Within r2SCAN with hybrid band edges, a-LaO0.91N0.39 on InGaAs2 (remark: a learned potential made the glass; this method failed its lab check) is found to have a ΔE_c (insulator relative to the semiconductor) of 1.502 eV and a ΔE_v (hole barrier) of 0.777 eV.
InAs0.0625P0.9375/InAs0.6875P0.3125 on InP(001) was studied in HSE06 + SOC, where its barrier height for electrons going from the first layer to the second layer equals -0.295 eV, its barrier height for holes going from the first layer to the second layer equals -0.383 eV, its calculated E_g(first layer) equals 1.309 eV and its calculated E_g(second layer) equals 0.631 eV.
Within r2SCAN with HSE06 band edges, a ZrBi contact to 4H-SiC (0001) (remark: this method failed its lab check) is found to have a Schottky barrier to the conduction band of 1.29 eV and a Schottky barrier to the valence band of 1.85 eV.
Within r2SCAN meta-GGA, substitutional Mg on the Ga site at the As-terminated Al(001)/GaAs(001) interface (incorporated dose: 1.56x10^14 at/cm2) (remark: the Fermi level reaches a band edge; an idealized interface; this method failed its lab check on Si and Ge) is found to have a Schottky barrier height for electrons of 0.94 eV and a Schottky barrier height for holes of 0.02 eV.
Within HSE06 hybrid DFT, Ga impurity on a mixed (Ge,Si) site at the interface between NiSi0.5Ge0.5(010) and Si0.5Ge0.5(001) (incorporated dose: 1.62x10^14 at/cm2) (remark: an idealized interface; the same calculation in r2SCAN failed its lab check) is found to have a Schottky barrier height for electrons of 0.76 eV and a Schottky barrier height for holes of 0.16 eV.
Within r2SCAN+rVV10 with HSE06 band edges, orthorhombic Cr3C2 (001)/orthorhombic Ag2O3 (010) (remark: this method failed a lab check: a barrier's change between two metals on one substrate) is found to have a Schottky barrier to the conduction band of 0.35 eV and a Schottky barrier to the valence band of 1.35 eV.
Within r2SCAN+rVV10, L12 VRh3 (110) on a rhombohedral Bi2Se3 (0001) substrate (remark: this method failed a lab check: work of separation) is found to have an interfacial work of separation of 2.20 J m⁻².
the Rh (111)/InTaO4 (010) interface was studied in r2SCAN+rVV10, where its interface spacing equals 2.13 Å.